Within r²SCAN, trigonal intermetallic CoNi3Cu2 in P3m1, #156 is found to have a calculated bandgap energy of 0.00 eV.

The (100) surface of CaAu2Si2 in I4/mmm (6.5 Å film) was studied in PBEsol, where its calculated bandgap energy equals 0.00 eV.

The (001) surface of Fr5HF4 in I4/m (9.2 Å film) was studied in PBEsol, where its calculated bandgap energy equals 2.43 eV.

The (010) surface plane of orthorhombic yttrium scandium indium nitride Y3Sc2InN6 in Cmmm, #65 (14.2 Å thick film) was studied in HSE06, where its calculated bandgap energy equals 1.36 eV.

Within PBEsol+DMFT, a freestanding sheet of rhombohedral cobalt iodide CoI3 in R-3, #148 (1-layer slab) is found to have a calculated bandgap energy of 0.71 eV.

Within HSE06, the (11-20) surface plane of trigonal hafnium tantalum niobium nitride HfTa2NbN4 in P3m1, #156 (7.5 Å thick film) is found to have a calculated bandgap energy of 0.00 eV.

Within r2SCAN0, monoclinic Zn5Cd3Hg2Se2Te8 in Pm, #6 is found to have a calculated bandgap energy of 1.77 eV.

Within HSE06, a (100)-cut slab of hafnium zirconium tin sulfide HfZrSn2S8 (≈12 Å thick, S → Te substitution at the outermost S sites) is found to have a calculated bandgap energy of 0.60 eV.